## SnBrI3 [P21, monoclinic], at 1 GPa
HSE06+D3(BJ) results
lowest optical phonon at the zone centre (negative if imaginary): 13.93 cm⁻¹

## IrPbAgH6 [P3m1, trigonal]
DFT-PBEsol results
lowest optical phonon at the zone centre (negative if imaginary): -158.7 cm⁻¹
mean electronic relative permittivity: 7.925
long-wavelength refractive index (mean over directions): 2.815
birefringence (extraordinary less ordinary index): -0.394

## SnGa2Ni2 [P-3m1, trigonal], -4.5% biaxial strain in the (0001) plane
DFT-HSE06 results
lowest optical phonon at the zone centre (negative if imaginary): 132.6 cm⁻¹

## Cd5HgS4Se2 [P3m1]
Stillinger-Weber (force field) results
lowest optical phonon at the zone centre (negative if imaginary): 35.73 cm⁻¹

## Cs3H2F [Immm], +0.75% biaxial strain in the (001) plane
DFT-PBEsol results
lowest optical phonon at the zone centre (negative if imaginary): 38.22 cm⁻¹
mean electronic relative permittivity: 2.971
long-wavelength refractive index (mean over directions): 1.724

## GaCdPdBa [R3m, rhombohedral], +2% uniaxial strain along [0001]
DFT-HSE06 results
lowest optical phonon at the zone centre (negative if imaginary): 57.38 cm⁻¹

## GaZr2N [R3m, rhombohedral]
MACE-MPA-0 (machine-learned potential) results
lowest optical phonon at the zone centre (negative if imaginary): 100.8 cm⁻¹

## K4H2ClBr [P2/m, monoclinic], at 4 GPa
r2SCAN+D3(BJ) results
lowest optical phonon at the zone centre (negative if imaginary): 49.51 cm⁻¹
mean electronic relative permittivity: 2.638
long-wavelength refractive index (mean over directions): 1.624

## Pt2Si [I4/mmm], +2% uniaxial strain along [001]
rev-vdW-DF2 results
lowest optical phonon at the zone centre (negative if imaginary): 123.0 cm⁻¹

## TlHSe [P-1, triclinic]
r2SCAN+D3(BJ) results
remark: doubtful
lowest optical phonon at the zone centre (negative if imaginary): 25.93 cm⁻¹

## CaVZnF6 [P312], +2.4% biaxial strain in the (0001) plane
DFT-PBEsol results
lowest optical phonon at the zone centre (negative if imaginary): 106.6 cm⁻¹

## BaCu2As2 [P4/nmm], +3.6% shear strain between [001] and [100]
PET-OMAD-S (machine-learned potential) results
lowest optical phonon at the zone centre (negative if imaginary): 41.44 cm⁻¹

## ZrAg2KCsS4 [P2, monoclinic], +1.2% biaxial strain in the (010) plane
DFT-r2SCAN results
lowest optical phonon at the zone centre (negative if imaginary): 19.61 cm⁻¹
mean electronic relative permittivity: 4.233
long-wavelength refractive index (mean over directions): 2.057

## MgCa2O3 [Immm, orthorhombic], at 1.5 GPa
r2SCAN+D4 results
lowest optical phonon at the zone centre (negative if imaginary): 56.16 cm⁻¹
mean electronic relative permittivity: 3.441
long-wavelength refractive index (mean over directions): 1.855

## Lu4Se5S [P-1], on the lattice of Y4Se5S
DFT-PBEsol results
lowest optical phonon at the zone centre (negative if imaginary): 56.12 cm⁻¹
mean electronic relative permittivity: 7.585
long-wavelength refractive index (mean over directions): 2.754

## LiBiF4 [I41/amd]
DFT-HSE06 results
lowest optical phonon at the zone centre (negative if imaginary): -161.0 cm⁻¹

## HfMgN2 [R-3m, rhombohedral], at 10 GPa
DFT-PBEsol results
lowest optical phonon at the zone centre (negative if imaginary): 182.8 cm⁻¹

## Zn3Mg2S3Te2 [R3m, rhombohedral], +1% uniaxial strain along [1-100]
PET-OMat-S (machine-learned potential) results
lowest optical phonon at the zone centre (negative if imaginary): 24.34 cm⁻¹

## SnGe2SiO8 [C2/m]
PET-OMat-S (machine-learned potential) results
lowest optical phonon at the zone centre (negative if imaginary): 149.7 cm⁻¹
mean lattice thermal conductivity at 300 K: 11.98 W/(m K)
mean lattice thermal conductivity at 300 K with a single isotope of each element: 12.24 W/(m K)

## AgAl2S3I [Cm]
DFT-HSE06 results
lowest optical phonon at the zone centre (negative if imaginary): 29.78 cm⁻¹

## Al4W2Nb5Ti [I4mm, tetragonal]
DFT-PBEsol results
lowest optical phonon at the zone centre (negative if imaginary): 44.02 cm⁻¹

## SnPbGe2Si8 [P1], +1.2% biaxial strain in the (010) plane
PET-OMat-S (machine-learned potential) results
lowest optical phonon at the zone centre (negative if imaginary): 56.39 cm⁻¹

## Zr4Hf2B3C [C2, monoclinic]
DFT-r2SCAN results
lowest optical phonon at the zone centre (negative if imaginary): 85.20 cm⁻¹

## In3Al2Sb3As2 [R3m], at 1.5 GPa
PET-OMat-S (machine-learned potential) results
lowest optical phonon at the zone centre (negative if imaginary): 25.24 cm⁻¹

## Au2CaGe2 [I4/mmm, tetragonal]
PET-OMat-S (machine-learned potential) results
lowest optical phonon at the zone centre (negative if imaginary): 11.58 cm⁻¹

## ZrP2O6F2 [P-3m1, trigonal], +1% biaxial strain in the (0001) plane
SevenNet-0+D3(BJ) (machine-learned potential) results
lowest optical phonon at the zone centre (negative if imaginary): 31.06 cm⁻¹

## SbSO [I4/mmm, tetragonal], +2% uniaxial strain along [110]
HISS results
lowest optical phonon at the zone centre (negative if imaginary): -159.4 cm⁻¹

## TlLi2SbBr6 [R-3, rhombohedral]
PET-OMat-S (machine-learned potential) results
lowest optical phonon at the zone centre (negative if imaginary): 27.98 cm⁻¹

## Ga3PAsSb [Cm, monoclinic], on the lattice of In3PAsSb
DFT-r2SCAN results
lowest optical phonon at the zone centre (negative if imaginary): 53.31 cm⁻¹

## Na2MgTiTe4 [P2/m]
PET-OMAD-S (machine-learned potential) results
lowest optical phonon at the zone centre (negative if imaginary): 39.38 cm⁻¹

## MgCd4S2Se3 [Imm2]
DFT-r2SCAN results
lowest optical phonon at the zone centre (negative if imaginary): 36.30 cm⁻¹
mean electronic relative permittivity: 5.617
long-wavelength refractive index (mean over directions): 2.370

## HfFeGa5 [P4/mmm], -2.4% uniaxial strain along [100]
DFT-HSE06 results
lowest optical phonon at the zone centre (negative if imaginary): 101.0 cm⁻¹